DFT results

1. CaAgZn2 (Cmcm): r²SCAN nearest neighbours (Zn–Zn) 2.53 Å, nearest neighbours (Ag–Zn) 2.73 Å, nearest neighbours (Ca–Ag) 2.98 Å
2. PtSbSe (P3m1): r²SCAN nearest neighbours (Pt–Se) 2.62 Å, nearest neighbours (Pt–Sb) 2.63 Å
3. CaCuO2 (P2_1/c): r²SCAN nearest neighbours (Cu–O) 1.94 Å, nearest neighbours (Ca–O) 2.34 Å
4. MgCrSe2 (P4/mmm): r²SCAN nearest neighbours (Cr–Se) 2.70 Å, nearest neighbours (Mg–Se) 2.70 Å